Calculated properties

Formula & Symmetry & System & Theory & Remark & Site spin magnetisation (Voronoi-cell integration) [electrons] \\
\hline
diamond cubic Si & Fd-3m & B on Si's site next to interstitial Si, charge 0, spin 1/2, about Cs symmetry, nucleus: Si with 4 Si at 2.32 to 2.35 Å, 6.67 Å from the atom with the most spin & r2SCAN on HSE06 geometries & this charge is never the stable one & 0.020 \\
β-trisilicon tetranitride & - & Si-site Ti (Ti_Si), charge -2, spin 1, about Cs symmetry, nucleus: Si with 4 N at 1.63 to 1.76 Å, 3.0 Å from the atom with the most spin, mean of 2 alike & PBEsol on HSE06 geometries & - & 0.021 \\
4H-carborundum & - & Cl–O complex (Cl_C–O_i), 4H polytype, charge 0, spin 1/2, on the quasi-cubic site of C, about Cs symmetry, nucleus: Si with 4 C at 1.90 to 1.91 Å, 3.38 Å from the atom with the most spin & PBEsol on HSE06 geometries & - & 0.016 \\
ferroelectric orthorhombic hafnium dioxide & - & C–vacancy complex (C_O–V_O), charge -1, spin 1/2, on the O site with 3 Hf at a mean 2.10 Å and the O site with 4 Hf at a mean 2.18 Å, about C1 symmetry, nucleus: C with 4 Hf at 2.08 to 2.17 Å, part of the defect, 4.42 Å from the atom with the most spin & r2SCAN on HSE06 geometries & this charge is never the stable one; the electron may be partly the host's own & 0.069 \\
zinc-blende Si0.5Ge0.5 & - & vacancy–vacancy complex (V_Ge–V_Si), an ordered alloy, charge +1, spin 1/2, about Cs symmetry, nucleus: Si with 4 Ge at 2.39 to 2.43 Å, 3.92 Å from the atom with the most spin, mean of 2 alike & DD-PBE0 on HSE06 geometries & - & 0.011 \\
alpha-quartz silicon dioxide & P3_221, #154 & Si-site Ga (Ga_Si), charge +1, spin 1, about C1 symmetry, nucleus: O with 2 Si at 1.59 to 1.64 Å, 2.48 Å from the atom with the most spin & r2SCAN on HSE06 geometries & HSE06, which gave the structure, may spread the hole too far & 0.139 \\
HfSiO4 & I41/amd & P on Si's site, charge -2, spin 1/2, about C1 symmetry, nucleus: P with 3 O at 1.66 to 1.80 Å and 1 Si at 2.44 Å, part of the defect and with the most spin & r2SCAN on HSE06 geometries & this charge is never the stable one & 0.505 \\